| Formula | Space group | Functional | Result |
|---|---|---|---|
| AuFeClBr3 | P1, #1 | r2SCAN+D3(BJ) | net spin moment 0.00 μB/atom |
| BaSrZnP2 | Cmc21, #36 | SevenNet-l3i5 (machine-learned potential) | minimum optical phonon frequency ω_min at the Γ point (imaginary modes negative) 53.96 1/cm |